Computed values

According to rev-vdW-DF2, Nb(CH3)3Cl2(a) → Nb(CH3)3Cl(a) + Cl(a) on Si-terminated NbSi2(10-12) predosed to a coverage of 9.8 H atoms/nm² (cell cross-section 1.53 nm^2) (remark: the saddle has no imaginary mode on a rigid slab; the surface itself rearranges; the layer rearranges into a higher form than its reference, and a lower one may exist) has a Nb-Cl bond length in the transition state (breaking bond) of 3.71 angstrom, a transition-state net Bader charge of the adsorbate of -1.29 e and a zero-point energy correction to the forward activation energy of -0.04 eV.